Formula & Space group & System & Theory & Remark & Result \\
\hline
tetragonal Fe$_{2}$Pb$_{2}$OS$_{2}$F$_{2}$ & I4/mmm, No. 139 & -2% biaxial strain in the (001) plane & r²SCAN & doubtful: the run may have ended in a false, metastable or unconverged electronic or spin state & wavenumber of the lowest-lying optical phonon at the Brillouin zone centre (negative if imaginary) 40.20 1/cm \\
tetragonal Sc$_{2}$Sr$_{3}$O$_{6}$ & I4/mmm, No. 139 & - & GGA-PBEsol & without LO-TO splitting & ω$_{max}$(Γ) 673 1/cm \\
hexagonal Rh$_{6}$WMo & P$\bar{6}$m2, No. 187 & - & r²SCAN & - & mean density of states in a window of roughly ±0.4 eV centred on E$_{F}$ 0.736 states/eV per atom; highest phonon frequency at q = 0 for the cell used in the calculation 245.7 1/cm; mixing enthalpy with respect to P63/mmc WRh$_{3}$ and P63/mmc MoRh$_{3}$ -0.614 meV per atom \\
1T-palladium diselenide & - & -1% uniaxial strain along [0001] & r²SCAN & - & mean density of states in a window of roughly ±0.2 eV centred on E$_{F}$ 0.379 states/eV per atom; average Fermi velocity 5.084 10⁵ m/s; E(ε) − E(0) 0.190 meV per atom; uniaxial normal stress (compression negative) -0.320 GPa \\
YMo2Si2C & P4/mmm & - & GGA-PBEsol & - & K$_{0}$ 189 GPa \\
WPtRh & I4mm & - & HSE06 & - & average volume per atom 14.7 A^3/atom \\
tetragonal ZnMgO$_{2}$ & P4/mmm, No. 123 & +1% uniaxial strain along [110] & GGA-PBEsol & - & average volume per atom 9.6 A^3/atom \\
trigonal Zn$_{7}$CdS$_{4}$Se$_{4}$ & P3m1, No. 156 & - & PET-OMat-S (machine-learned potential) & - & Hill shear modulus 27.74 GPa; Hill-averaged Young's modulus 71.99 GPa; elastic modulus C$_{11}$ 96.87 GPa; elastic modulus C$_{12}$ 43.12 GPa; elastic modulus C$_{13}$ 34.42 GPa; elastic modulus C$_{33}$ 116.2 GPa \\